Relaxed structures from a DFT study of SiBr2Cl2 adsorbed on Si-terminated ZrSi2(021) (axes c < a < b)

They can include metastable forms and reference structures, such as a clean host or a free molecule. Learned potentials proposed many of the starting structures, and made any amorphous part.

A slab (Br2Cl2Si37Zr18), relaxed in rev-vdW-DF2 with the first 30 atoms held:
59
Lattice="9.9472 0 0 -3.7619 9.2084 0 0 0 27.5" pbc="T T F"
Si 2.498 0.55 6
Si 4.559 3.619 6
Si 6.621 6.689 6
Si 7.399 1.712 6.352
Si -0.487 4.781 6.352
Si 1.575 7.851 6.352
Zr 9.669 0.187 7.045
Zr 1.783 3.256 7.045
Zr 3.845 6.326 7.045
Zr 4.782 1.242 7.301
Zr 6.844 4.311 7.301
Zr -1.041 7.381 7.301
Si -0.833 2.787 7.993
Si 1.229 5.856 7.993
Si 3.291 8.926 7.993
Si 2.007 0.879 8.345
Si 4.068 3.949 8.345
Si 6.13 7.018 8.345
Si 5.917 2.707 9.291
Si -1.969 5.777 9.291
Si 0.093 8.846 9.291
Si 8.756 0.8 9.642
Si 0.871 3.869 9.642
Si 2.932 6.939 9.642
Zr 3.141 2.345 10.335
Zr 5.202 5.414 10.335
Zr -2.683 8.484 10.335
Zr 6.14 0.33 10.591
Zr 8.202 3.4 10.591
Zr 0.316 6.469 10.591
Si 0.514 1.881 11.276
Si 2.577 4.952 11.279
Si 4.637 8.02 11.277
Si 5.392 3.061 11.668
Si -2.493 6.128 11.668
Si -0.431 9.197 11.665
Si 7.219 1.832 12.596
Si -0.664 4.901 12.599
Si 1.397 7.969 12.598
Si 2.249 2.932 12.993
Si 4.325 6.014 13.005
Si -3.567 9.08 12.992
Zr 4.558 1.394 13.643
Zr -1.267 7.532 13.648
Zr 6.621 4.46 13.65
Zr -0.396 2.491 13.871
Zr 1.671 5.559 13.87
Zr 3.73 8.632 13.868
Si 1.806 1.002 14.523
Si 3.875 4.065 14.486
Si 5.946 7.169 14.525
Si 7.023 1.96 14.935
Si -0.857 5.03 14.939
Si 1.203 8.102 14.937
Br 5.978 4.888 17.726
Cl 3.876 2.122 17.826
Br 2.392 5.26 18.134
Si 4.146 3.998 18.591
Cl 4.36 3.854 20.614

A slab (Br2Cl2Si37Zr18), relaxed in rev-vdW-DF2 with the first 30 atoms held:
59
Lattice="9.9472 0 0 -3.7619 9.2084 0 0 0 27.5" pbc="T T F"
Si 2.498 0.55 6
Si 4.559 3.619 6
Si 6.621 6.689 6
Si 7.399 1.712 6.352
Si -0.487 4.781 6.352
Si 1.575 7.851 6.352
Zr 9.669 0.187 7.045
Zr 1.783 3.256 7.045
Zr 3.845 6.326 7.045
Zr 4.782 1.242 7.301
Zr 6.844 4.311 7.301
Zr -1.041 7.381 7.301
Si -0.833 2.787 7.993
Si 1.229 5.856 7.993
Si 3.291 8.926 7.993
Si 2.007 0.879 8.345
Si 4.068 3.949 8.345
Si 6.13 7.018 8.345
Si 5.917 2.707 9.291
Si -1.969 5.777 9.291
Si 0.093 8.846 9.291
Si 8.756 0.8 9.642
Si 0.871 3.869 9.642
Si 2.932 6.939 9.642
Zr 3.141 2.345 10.335
Zr 5.202 5.414 10.335
Zr -2.683 8.484 10.335
Zr 6.14 0.33 10.591
Zr 8.202 3.4 10.591
Zr 0.316 6.469 10.591
Si 0.515 1.881 11.276
Si 2.576 4.951 11.276
Si 4.638 8.021 11.276
Si 5.391 3.058 11.668
Si -2.493 6.131 11.669
Si -0.434 9.2 11.671
Si 7.219 1.832 12.598
Si -0.666 4.902 12.598
Si 1.397 7.971 12.592
Si 2.262 2.944 12.999
Si 4.317 6.009 12.989
Si -3.57 9.07 13
Zr 6.619 4.463 13.647
Zr 4.559 1.389 13.654
Zr -1.262 7.532 13.656
Zr -0.391 2.49 13.861
Zr 1.667 5.561 13.869
Zr 3.729 8.631 13.869
Si 1.813 1.01 14.496
Si 3.883 4.096 14.523
Si 5.922 7.133 14.523
Si 7.033 1.962 14.938
Si -0.857 5.023 14.938
Si 1.21 8.097 14.93
Br 4.066 1.653 17.702
Br -1.663 7.815 17.674
Cl 0.625 1.71 18.238
Si 2.314 0.618 18.575
Cl 2.588 0.422 20.587

A slab (Br2Cl2Si37Zr18), relaxed in rev-vdW-DF2 with the first 30 atoms held:
59
Lattice="9.9472 0 0 -3.7619 9.2084 0 0 0 27.5" pbc="T T F"
Si 2.498 0.55 6
Si 4.559 3.619 6
Si 6.621 6.689 6
Si 7.399 1.712 6.352
Si -0.487 4.781 6.352
Si 1.575 7.851 6.352
Zr 9.669 0.187 7.045
Zr 1.783 3.256 7.045
Zr 3.845 6.326 7.045
Zr 4.782 1.242 7.301
Zr 6.844 4.311 7.301
Zr -1.041 7.381 7.301
Si -0.833 2.787 7.993
Si 1.229 5.856 7.993
Si 3.291 8.926 7.993
Si 2.007 0.879 8.345
Si 4.068 3.949 8.345
Si 6.13 7.018 8.345
Si 5.917 2.707 9.291
Si -1.969 5.777 9.291
Si 0.093 8.846 9.291
Si 8.756 0.8 9.642
Si 0.871 3.869 9.642
Si 2.932 6.939 9.642
Zr 3.141 2.345 10.335
Zr 5.202 5.414 10.335
Zr -2.683 8.484 10.335
Zr 6.14 0.33 10.591
Zr 8.202 3.4 10.591
Zr 0.316 6.469 10.591
Si 0.514 1.883 11.287
Si 2.577 4.952 11.277
Si 4.637 8.02 11.285
Si 5.398 3.056 11.661
Si -2.49 6.124 11.662
Si -0.426 9.197 11.662
Si 7.23 1.826 12.59
Si -0.66 4.893 12.597
Si 1.404 7.969 12.597
Si 2.259 2.946 12.999
Si 4.315 6.003 13.002
Si -3.57 9.078 13.004
Zr 4.559 1.392 13.638
Zr 6.623 4.46 13.641
Zr -1.265 7.532 13.63
Zr -0.394 2.489 13.9
Zr 1.667 5.563 13.868
Zr 3.731 8.632 13.89
Si 1.84 1.003 14.489
Si 3.873 4.079 14.537
Si 5.948 7.131 14.501
Si 7.006 1.972 14.919
Si -0.866 5.051 14.932
Si 1.187 8.102 14.934
Br -0.217 2.417 17.573
Br 3.942 8.603 17.695
Cl -2.536 8.476 17.935
Si 9.541 0.382 18.442
Cl 9.439 0.541 20.473

A slab (Br2Cl2Si37Zr18), relaxed in rev-vdW-DF2 with the first 30 atoms held:
59
Lattice="9.9472 0 0 -3.7619 9.2084 0 0 0 27.5" pbc="T T F"
Si 2.498 0.55 6
Si 4.559 3.619 6
Si 6.621 6.689 6
Si 7.399 1.712 6.352
Si -0.487 4.781 6.352
Si 1.575 7.851 6.352
Zr 9.669 0.187 7.045
Zr 1.783 3.256 7.045
Zr 3.845 6.326 7.045
Zr 4.782 1.242 7.301
Zr 6.844 4.311 7.301
Zr -1.041 7.381 7.301
Si -0.833 2.787 7.993
Si 1.229 5.856 7.993
Si 3.291 8.926 7.993
Si 2.007 0.879 8.345
Si 4.068 3.949 8.345
Si 6.13 7.018 8.345
Si 5.917 2.707 9.291
Si -1.969 5.777 9.291
Si 0.093 8.846 9.291
Si 8.756 0.8 9.642
Si 0.871 3.869 9.642
Si 2.932 6.939 9.642
Zr 3.141 2.345 10.335
Zr 5.202 5.414 10.335
Zr -2.683 8.484 10.335
Zr 6.14 0.33 10.591
Zr 8.202 3.4 10.591
Zr 0.316 6.469 10.591
Si 0.513 1.881 11.276
Si 2.577 4.952 11.276
Si 4.638 8.02 11.277
Si 5.394 3.062 11.669
Si -2.495 6.13 11.672
Si -0.432 9.196 11.669
Si 7.221 1.832 12.595
Si -0.664 4.9 12.588
Si 1.397 7.97 12.595
Si 2.259 2.936 12.992
Si 4.318 6 13.002
Si -3.56 9.082 13.001
Zr 4.561 1.391 13.646
Zr 6.625 4.462 13.659
Zr -1.263 7.526 13.658
Zr -0.393 2.491 13.867
Zr 1.668 5.56 13.866
Zr 3.732 8.629 13.865
Si 1.822 1.023 14.527
Si 3.863 4.063 14.525
Si 5.932 7.154 14.51
Si 7.031 1.956 14.935
Si -0.846 5.022 14.924
Si 1.209 8.099 14.935
Br 5.989 4.895 17.62
Br -1.906 7.886 17.67
Cl -0.625 4.791 18.601
Si -2.309 5.947 18.66
Cl 7.114 6.272 20.604

A slab (Br2Cl2Si37Zr18), relaxed in rev-vdW-DF2 with the first 30 atoms held:
59
Lattice="9.9472 0 0 -3.7619 9.2084 0 0 0 27.5" pbc="T T F"
Si 2.498 0.55 6
Si 4.559 3.619 6
Si 6.621 6.689 6
Si 7.399 1.712 6.352
Si -0.487 4.781 6.352
Si 1.575 7.851 6.352
Zr 9.669 0.187 7.045
Zr 1.783 3.256 7.045
Zr 3.845 6.326 7.045
Zr 4.782 1.242 7.301
Zr 6.844 4.311 7.301
Zr -1.041 7.381 7.301
Si -0.833 2.787 7.993
Si 1.229 5.856 7.993
Si 3.291 8.926 7.993
Si 2.007 0.879 8.345
Si 4.068 3.949 8.345
Si 6.13 7.018 8.345
Si 5.917 2.707 9.291
Si -1.969 5.777 9.291
Si 0.093 8.846 9.291
Si 8.756 0.8 9.642
Si 0.871 3.869 9.642
Si 2.932 6.939 9.642
Zr 3.141 2.345 10.335
Zr 5.202 5.414 10.335
Zr -2.683 8.484 10.335
Zr 6.14 0.33 10.591
Zr 8.202 3.4 10.591
Zr 0.316 6.469 10.591
Si 0.515 1.883 11.276
Si 2.577 4.951 11.277
Si 4.637 8.02 11.276
Si 5.39 3.06 11.672
Si -2.494 6.127 11.669
Si -0.43 9.201 11.67
Si 7.221 1.831 12.588
Si -0.665 4.9 12.595
Si 1.398 7.971 12.595
Si 2.256 2.93 13.004
Si 4.325 6.013 13
Si -3.565 9.075 12.992
Zr -1.263 7.53 13.646
Zr 4.564 1.392 13.659
Zr 6.622 4.457 13.658
Zr -0.394 2.491 13.866
Zr 1.67 5.56 13.865
Zr 3.73 8.631 13.867
Si 1.801 0.993 14.526
Si 3.871 4.086 14.51
Si 5.945 7.162 14.526
Si 7.04 1.953 14.925
Si -0.853 5.029 14.935
Si 1.207 8.095 14.935
Br 3.928 1.827 17.619
Br 5.983 4.816 17.674
Cl 7.259 1.719 18.605
Si 5.576 2.876 18.661
Cl 5.05 3.201 20.605
